Computed values

compound	space group	case	theory	remark	result
HCOOH* on hfac-precovered Ir(111) (1.9 hfac/nm²)	-	1.61 nm² cell, hfac: hexafluoroacetylacetonate	rev-vdW-DF2	this method missed its lab check on clean surfaces; the clean surface's cell may differ in width	adsorption energy difference from the bare surface (positive if weaker) -0.01 eV
alpha-Al<sub>2</sub>O<sub>3</sub>	R-3c, No. 167	Ni<sub>i</sub>, charge -1, spin 1/2, about C1 symmetry, nucleus: Al with 5 O at 1.79 to 2.15 Å and 1 Ni at 2.18 Å, 2.18 Å from the atom with the most spin	DD-PBE0 on HSE06 geometries	this charge is never the stable one	²⁷Al C<sub>Q</sub> -10.2 MHz; spin density integrated over the atom's Voronoi cell 0.028 electrons
tetragonal P42/nmc HfO<sub>2</sub> with Nd substituting 6.25% of the cation sites and charge-compensating vacancies on 1.56% of the O sites	-	clamped to the polar phase's (001) plane at 0% biaxial strain, in its own lowest orientation, one quasi-random Hf30Nd2O63 cell	PBEsol	not checked against measurements; the tetragonal cell is distorted, and is tetragonal only on average	⟨ε<sub>∞</sub>⟩ 5.12
the gas-phase ion-pair formation e⁻ + AlMe2(CH2tBu) → AlMe2⁻ + CH2tBu⁺ (rearranged) + e⁻	-	-	CCSD(T)//ωB97X-D3(BJ)	not checked against measurements	thermochemical threshold at 0 K 9.04 eV
monoclinic HfO<sub>2</sub>	P2<sub>1</sub>/c, No. 14	C<sub>O</sub>–Nb<sub>Hf</sub> complex, charge +3, on the O site with 3 Hf at 2.04 to 2.14 Å, atom: Nb with 6 O at 1.96 to 2.29 Å and 1 C at 2.02 Å, part of the defect	r2SCAN	-	net Bader charge on Nb in the ground state 2.55 e
the product complex of the gas-phase ligand exchange IrH2F4 + AlH3 → IrH3F3 + AlH2F	-	doublet	PBE0-D3(BJ)//ωB97X-D3(BJ)	not checked against measurements; a species has a lower, rearranged form; strong spin-orbit coupling is left out	enthalpy relative to the separated reactants at 298 K -502.0 kJ mol⁻¹
(001)-oriented polar orthorhombic Hf<sub>0.5</sub>Zr<sub>0.5</sub>O<sub>2</sub> (space group Pca2_1) between short-circuited tantalum-terminated TaN(111) electrodes	-	8 cation planes thick, ordered alloy, rock-salt TaN strained to fit the film, abrupt single-domain model, polarization counted from cubic fluorite, with 1/2 N added for each outermost cation at its top interface, polarized toward the top interface, planes counted from the interface that the polarization points away from	r2SCAN+rVV10	not checked against measurements; an electrode reconstructed; the film became distorted at an interface	out-of-plane polar cation–anion displacement δ<sub>z</sub> in cation plane 2 0.27 angstrom; out-of-plane polar cation–anion displacement δ<sub>z</sub> in cation plane 3 0.28 angstrom; out-of-plane polar cation–anion displacement δ<sub>z</sub> in cation plane 4 0.29 angstrom; out-of-plane polar cation–anion displacement δ<sub>z</sub> in cation plane 5 0.28 angstrom; out-of-plane polar cation–anion displacement δ<sub>z</sub> in cation plane 6 0.28 angstrom; out-of-plane polar cation–anion displacement δ<sub>z</sub> in cation plane 7 0.15 angstrom
reaction MoO2(acac)2* → MoO(acac)2* + O* on Mo(321) precovered with 5.4 CO per nm²	-	1.67 nm² cell, acac: acetylacetonate	rev-vdW-DF2	this method missed its lab check on clean surfaces' barriers; the surface itself rearranges; the layer rearranges into a higher form than its reference, and a lower one may exist; the clean surface was searched harder than the layer; it binds differently on the clean surface	coverage-induced shift of the transition-state energy from its clean-surface value, both relative to the gas phase 2.06 eV
reaction Ru(acac)3(g) + 69/4 O2(g) → Ru(s) + 15 CO2(g) + 21/2 H2O(g)	-	acac: acetylacetonate	optB88-vdW//rev-vdW-DF2	this method missed its lab check, putting depositions too far uphill	ΔE<sub>elec</sub> of reaction -70.62 eV; Δ<sub>r</sub>G at 200 °C, p<sub>i</sub> = 1 bar for every gas -74.96 eV; Δ<sub>r</sub>G at 300 °C, p<sub>i</sub> = 1 bar for every gas -75.91 eV; Δ<sub>r</sub>G at 400 °C, p<sub>i</sub> = 1 bar for every gas -76.86 eV
AlP:Ge (F-43m, [Ge] = 1.5×10²¹ cm⁻³, 6.25% of the P sublattice)	-	periodic array of neutral dopants, at the undoped r2SCAN lattice, no spin-orbit coupling	LAK on r2SCAN geometries	not checked against measurements; its carriers are neither clearly free nor bound; the valence band edge is ill-defined	calculated centre of gravity of the impurity band in the band gap above the top of the valence band 0.22 eV; calculated bottom of the impurity band in the band gap, measured from the valence band maximum -0.05 eV; calculated upper edge of the in-gap impurity band relative to the VBM 0.48 eV; fractional occupancy f of the in-gap impurity band 77 %; dopant (Ge) contribution to the in-gap defect band 31 %; contribution of the atoms neighboring Ge to the in-gap impurity band 17 %
amorphous In-Ga oxide (In:Ga = 1:5)	-	Ga atom (bonded to 5 O; 3.59 Å from the defect) at an O vacancy holding one H (charge +1; as H on metal; the missing O was bonded to 3 Ga; nearest metals Ga at 1.9 Å, Ga at 2.2 Å, Ga at 2.5 Å, Ga at 3.4 Å and Ga at 3.4 Å)	LAK on r2SCAN geometries	such values missed their lab check; a learned potential made the glass; includes a lasting rearrangement of the glass	C_Q(⁷¹Ga) -14.4 MHz
wet-etch step in which water, helped by H<sub>3</sub>PO<sub>4</sub>, breaks the Si-O bond of Si(OH)F<sub>2</sub>-OH in aqueous solution	-	3 further explicit waters, etchant at 1 mol/L, associative path	ωB97M-V/C-PCM//B3LYP-D4	this method missed its lab check; a structure keeps a stray imaginary mode	Gibbs free energy of the reactant complex relative to the separated reactants at 25 °C 10.3 kJ mol⁻¹; free energy of intermediate 2 (an adduct) with respect to the isolated reactants at 25 °C 45.2 kJ mol⁻¹
amorphous Ga-Zn-O with Ga:Zn = 1:5	-	Ga atom (neighbours O at 1.83, 1.85 and 1.86 Å; nearest metal Zn at 2.70 Å; 1.56 Å from the defect) with the most spin in its sphere at an O vacancy with one H 3.4 Å away (charge 0; as H on metal; the missing O was bonded to 1 Ga and 3 Zn; the metals nearest to the vacant site are Ga at 1.6 Å, Zn at 1.9 Å, Zn at 2.4 Å, Zn at 2.5 Å and Zn at 3.3 Å)	HSE06 on r2SCAN geometries	a learned potential made the glass; the structure isn't a minimum in HSE06; this form is never the stable one in HSE06	atomic s spin population ρ<sub>s</sub> in the PAW sphere 0.070 electrons; α minus β p-electron population in the atom's PAW sphere 0.110 electrons; d-orbital spin population in the atom's PAW sphere 0.013 electrons
gaseous SiCpCl2	-	name: dichloro(cyclopentadienyl)silicon	G0W0@ωB97X-D3(BJ)//ωB97X-D3(BJ)	not checked against measurements	binding energy of occupied level 25, counted from the highest, with levels of like energy grouped 26.9 eV
cubic Pd	Fm-3m, No. 225	in tension along [111], other stresses relaxed	r2SCAN	a lower, probably false magnetic state was set aside	ρv² of the slowest elastic wave at 5% elongation 9.4 GPa; ρv² of the slowest elastic wave at 7.5% elongation 1.4 GPa
amorphous In-Ga oxide (In:Ga = 3:1)	-	O atom (bonded to 3 In at 2.07 to 2.14 Å), defect-free, quenched sample 8	HSE06 on r2SCAN geometries	such values missed their lab check; a learned potential made the glass	C_Q(¹⁷O) 4.27 MHz